Calculated properties

Formula & Symmetry & System & Theory & Remark & Result \\
\hline
diffusion of Mg along the Cu(111)–α-Al$_2$O$_3$(0001) coincidence boundary, Al$_2$O$_3$ being Al-terminated & - & near-coincidence 13:4 cell, rotated through 13.9°, Al$_2$O$_3$ layer under -4.2% and -4.2% in-plane strain & PBEsol & the same calculation in r2SCAN missed its lab check; an idealized interface; metastable, as the host can rebuild around the defect; the cell's two interfaces act on each other across the thin layer & substitutional magnesium–copper vacancy pair energy relative to the most stable magnesium state there 0.11 eV; energy of the Mg interstitial/interstitialcy relative to the lowest-energy Mg configuration there 0.64 eV \\
shorted capacitor of polar (Pca21) Hf0.5Zr0.5O2 (001) on Ti-ended TiN(111) and under Nb-ended NbN(111) & - & 8 cation planes thick, ordered alloy, rock-salt TiN and rock-salt NbN strained to fit the film, abrupt single-domain model, polarization counted from cubic fluorite, at the top electrode & RPBE on r2SCAN+rVV10 geometries & the same calculation in r2SCAN+rVV10 missed its lab check; an electrode reconstructed; a band edge may be pinned at the Fermi level; electrons in the film probably pin an interface's barrier; includes any change in the interface's bonding & electron barrier with polarization pointing away from the electrode minus that with it pointing toward the electrode 0.59 eV \\
amorphous SiO2 with 1.4 free OH per nm² & - & etch step (*O)SiF3 + HF(g) + NH3(g) → *OH + NH3(g) + SiF4(g) (HF breaking the last Si-O back bond, with NH3 as the proton's relay; once the site has reacted with 2 HF), at the Si that starts bonded to F at 1.56, F at 1.57, F at 1.58 and O at 1.59 Å, whose 1.59 Å bond breaks, 1.45 nm² cell & HSE06-D3(BJ)//r2SCAN+rVV10 with a ωB97M-V cluster correction & not checked against measurements; one patch of a glass that a learned potential made; one site of one small amorphous model; the product is barely a minimum; the surface is metastable, as it has a lower form & final-state energy relative to the separated reactants (products still adsorbed) -1.01 eV; energy change on desorption of both gaseous product molecules 1.11 eV \\
AP-stacked bilayer SnS$_2$ along the sliding path from AbC AcB to AbC BaC & - & under +2% biaxial strain, stacking listed bottom to top, anions in uppercase & rev-vdW-DF2 & not checked against measurements; this method probably binds layers somewhat too strongly & E$_b$ 16.96 meV Å⁻²; barrier to relative in-plane translation of the layers 22.35 meV per unit cell; sliding barrier per area ΔE/A 1.835 meV Å⁻² \\
Au & Fm-3m, cubic & free-standing (111) slab, 1.19 nm thick,, 5 atomic layers thick, top surface covered by an ordered hydrogen overlayer at 6.8 atoms nm⁻², T = 300 K, current ∥ [1-21] & PBEsol on rescaled r2SCAN geometries & not checked against measurements & ballistic conductance normalised to width 10.3 G₀/nm; ballistic conductance per unit area 0.679 ×10¹⁵ S/m²; per-area ballistic conductance ratio (G/A)/(G/A)_bulk 0.769; σ/σ$_{bulk}$ in the constant relaxation time approximation with τ = τ$_{bulk}$ 0.590; ballistic conductance relative to the clean film along the same crystal direction 0.783 \\
NbAs & I4$_1$md, tetragonal & free-standing (100) slab, 0.69 nm thick,, 4 layers of atoms, upper face decorated with ordered oxygen adatoms at an areal density of 2.4 nm⁻² & RPBE on rescaled r2SCAN geometries & this method missed its lab check on elements' work functions & WF (avg. of top and bottom faces) 4.44 eV \\
insertion SiCl(CH$_3$)$_3$(g) + SiF$_2$(g) → CH$_3$Si(CH$_3$)$_2$SiClF$_2$(g) & - & - & transition-state theory with Eckart tunneling on PBE0-D3(BJ)//ωB97X-D3(BJ) & the same calculation in ωB97M-V missed its lab check on rates; may be far slower at low pressure & log10 of the high-pressure-limit rate constant (cm³ molecule⁻¹ s⁻¹) at 100 °C -22.0; log10 of the high-pressure-limit rate constant (cm³ molecule⁻¹ s⁻¹) at 200 °C -20.5; log10 of the high-pressure-limit rate constant (cm³ molecule⁻¹ s⁻¹) at 300 °C -19.5; log10 of the high-pressure-limit rate constant (cm³ molecule⁻¹ s⁻¹) at 400 °C -18.7 \\
N$_2$H$_4$* → NH$_2$NH* + H* on Ir(211) already carrying 1.8 × 10¹⁴ CH$_2$CHCH$_2$/cm² & - & 1.09 nm² surface supercell & harmonic transition-state theory on RPBE//rev-vdW-DF2 & - & lg(k$_{fwd}$/s⁻¹) at 200 °C 8.2; lg(k$_{fwd}$/s⁻¹) at 300 °C 9.0; lg(k$_{fwd}$/s⁻¹) at 400 °C 9.6; log10 of the reverse rate coefficient in s⁻¹ per surface site at 300 °C, for unit coverages of the reacting species 1.7 \\
bare Ge(001)-2×1 & - & band of the wag of SiH2 bonded to Ge and Si (mixed with the twist of SiH2 bonded to Ge and Si; rock of SiH3 bonded to Si; one mode per cell) at the reacting site after the step Si2H6(g) → Si2H5* + H* (at neighbouring atoms of two dimers in one row (bare Ge and bare Ge)), 2.6 nm² supercell & PBEsol & not checked against measurements; the product may have lower forms; rough, from few k-points & I$_{IR}$ per cell (in-plane, x + y) 620 km/mol \\
Mo2C & Pbcn & S migration by the interstitial mechanism, at rest S takes a site of C and pushes that atom out & PBEsol on rescaled r2SCAN geometries & not checked against measurements; the lowest interstitial has a host atom off its site, which may take a high barrier to reach; in the undisturbed crystal it would dissolve less, bind to vacancies more strongly and perhaps move faster; reaching this path from the most stable site may cost more & migration barrier for 3D diffusion without ZPE correction 2.70 eV; E$_m$ for 3D diffusion (incl. r2SCAN ZPE) 2.70 eV \\
C substituting for Si at the coincidence interface of tetragonal MoSi2(110) with two sheets of graphene & - & one solute atom per 0.71 nm², matched at 4:13 surface cells, rotated by 13.9°, graphene strained by 2.1% and 1.8% & rev-vdW-DF2 & the same calculation in r2SCAN missed its lab check; an idealized interface, with no sites tried inside the graphene & effect of solute on work of separation, per solute atom, Rice-Wang (positive = cohesion-enhancing, negative = embrittling), MoSi$_2$-side fracture surface carrying the solute 0.02 eV \\
Ru-substituted (112)[1-10] STGB (Mo site) of C11b MoSi$_2$ & - & number of solute atoms per unit GB area = 4.89 nm⁻² & PBEsol + Landauer transport & the same calculation in r2SCAN missed its lab check on pure metals' clean boundaries; the functionals differ widely on the added resistance; may not be converged; sensitive to the cell, as the crystal has few channels & ΔRA relative to the clean boundary 9.4 fΩ m²; area-normalized resistance 23.1 fΩ m²; average reflection probability R 77.0 %; Landauer conductance divided by cross-sectional area 0.03326 ×10¹⁵ S/m² \\
tetragonal (P4mm) PbZr$_{0.5}$Ti$_{0.5}$O$_3$(001) sandwiched between short-circuited Pd(001) electrodes & - & 17 cation planes thick, ending in (Zr,Ti)O2, ordered alloy, fcc Pd strained to fit the film, abrupt single-domain model, planes counted from the interface that the polarization points away from & r2SCAN+rVV10 & not checked against measurements & out-of-plane polar off-centering of cations relative to anions in cation plane 7 0.32 Å; out-of-plane polar off-centering of cations relative to anions in cation plane 8 0.43 Å; out-of-plane polar off-centering of cations relative to anions in cation plane 9 0.32 Å; out-of-plane polar off-centering of cations relative to anions in cation plane 10 0.43 Å; out-of-plane polar off-centering of cations relative to anions in cation plane 11 0.32 Å; out-of-plane polar off-centering of cations relative to anions in cation plane 12 0.43 Å \\
amorphous In-Ga-Zn oxide (In:Ga:Zn = 3:2:1) & - & In atom (with a share of the trapped electrons; neighbours O at 2.11, 2.11, 2.21, 2.45 and 2.50 Å; nearest metal Ga at 3.05 Å; 3.49 Å from the defect) at interstitial H (charge -1; as a hydroxyl; nearest metals Ga at 2.5 Å, In at 2.7 Å, In at 2.9 Å, In at 2.9 Å and In at 3.0 Å) & r2SCAN & not checked against measurements; a learned potential made the glass; it may ionize in a larger cell; metals trap two of the electrons, and in HSE06 such forms are almost never as stable as charge +1; includes a lasting rearrangement of the glass; without the cell's charged background, about 0.2 eV higher per unit of positive charge; with the core hole its sign may differ & In 1s BE shift (initial state only) vs. mean In BE of the defect-free film 0.16 eV; change in the atom's initial-state In 1s binding energy on introducing the defect 0.49 eV \\
third transition state in the aqueous cleavage of the Si-C bond of SiF3-CH2NH2 (a cluster model of a low-k film, as made or after a plasma) by HF2⁻ & - & 3 further explicit waters, etchant at 1 mol/L, associative path; at this point: Si-C breaks and 3 H transfers & ωB97M-V/SMD//B3LYP-D4 & - & Wiberg bond order between the central Si and the leaving C 0.12; intrinsic atomic orbital (IAO) charge on the Si center 2.05 e; net atomic charge of the leaving C from IAO population analysis -0.61 e \\
the reaction Al(CH3)BrCl* → Al(CH3)Br* + Cl* on Al-terminated D023-ZrAl3(110) & - & - & harmonic transition-state theory on r2SCAN+rVV10//rev-vdW-DF2 & the same calculation in rev-vdW-DF2 missed its lab check on barriers & lg(k$_{fwd}$/s⁻¹) at 200 °C 10.8; lg(k$_{fwd}$/s⁻¹) at 300 °C 11.1; lg(k$_{fwd}$/s⁻¹) at 400 °C 11.3; log10 of the reverse rate coefficient in s⁻¹ per surface site at 300 °C, for unit coverages of the reacting species 10.9; log10 of the reaction probability per incident gas molecule at 300 °C 0.0 \\